Simulation summary

crystal, system, theory, remark, "Fermi level, counted upwards from the conduction band minimum, at which the ion takes two electrons and parts into a neutral O vacancy and a distant ion (charge +1) [eV]"
substitutional F at the O site in amorphous InGaZnO4, O site originally coordinated by two Ga at 1.84 and 1.88 Å and one Zn at 2.03 Å, DFT-r2SCAN, a learned potential made the glass; not checked against measurements; one site in one model; includes a lasting rearrangement of the glass, 0.66
a-InGaZnO (In:Ga:Zn = 5:1:6) with one O atom replaced by F, "at an O position whose bonds to In were 1.99, 2.19, 2.20 and 2.24 Å long before the defect was created", DFT-r2SCAN, a learned potential made the glass; not checked against measurements; one site in one model, 0.32
substitutional Cl at the O site in amorphous Ga2O3, "site: O, original bonds: O–Ga 1.81 Å, O–Ga 1.89 Å, O–Ga 1.90 Å", DFT-HSE06, a learned potential made the glass; not checked against measurements; one site in one model; includes a lasting rearrangement of the glass, -0.35
Cl on O's site in amorphous In-Ga oxide (In:Ga = 1:1), "at an O site originally bonded to Ga at 1.85 Å, Ga at 1.88 Å, Ga at 2.04 Å", DFT-HSE06, a learned potential made the glass; not checked against measurements; one site in one model, 0.61